{"compound": "Ga4Sb3Bi", "space_group": "P-4m2", "system": "P substituting for Sb (site 2 of 2), 1 in 12", "method": "RPBE", "remark": "doubtful: it includes the strain energy of another functional's geometry", "substitution energy [eV]": 0.00}
{"compound": "ordered In0.25Ga0.75As", "space_group": "Amm2", "system": "zinc replacing indium (Zn_In), 1 in 4", "method": "r2SCAN+rVV10", "substitution energy [eV]": 0.43}
{"compound": "W3MoSSe7", "space_group": "P3m1", "system": "bismuth replacing tungsten (Bi_W) (site 3 of 3), 1 in 9", "method": "LDA", "remark": "doubtful: it includes the strain energy of another functional's geometry", "substitution energy [eV]": 5.06}
{"compound": "hexagonal Li3P", "system": "cadmium replacing lithium (Cd_Li) (9-fold site), under +2% of biaxial strain in the (0001) plane, 1 in 54", "method": "WC", "remark": "doubtful: it includes the strain energy of another functional's geometry", "substitution energy [eV]": 1.15}
{"compound": "In2AlAsSb2", "space_group": "P3m1", "system": "sulfur replacing antimony (S_Sb) (next to 1 Al and 3 In), 1 in 8", "method": "GGA-PBEsol", "substitution energy [eV]": -0.61}
{"compound": "TiSnS2Te2", "space_group": "P3m1", "system": "phosphorus replacing sulfur (P_S) (next to 3 Sn), 1 in 8", "method": "PET-MAD-S 1.6 (machine-learned potential)", "remark": "doubtful: it includes the strain energy of another functional's geometry", "substitution energy [eV]": 1.24}
{"compound": "InAlN2", "space_group": "Cm", "system": "Si substituting for N (next to 3 Al and 1 In), under +1% of biaxial strain in the (10-10) plane (on the ordered crystal's own axes), 1 in 16", "method": "PBEsol+D3", "remark": "doubtful: it includes the strain energy of another functional's geometry", "substitution energy [eV]": 4.81}
{"compound": "ordered Sn0.2Si0.8C", "space_group": "I-4m2", "system": "arsenic replacing carbon (As_C) (site 3 of 3), 1 in 25", "method": "GGA-PBE", "remark": "doubtful: it includes the strain energy of another functional's geometry", "substitution energy [eV]": 2.54}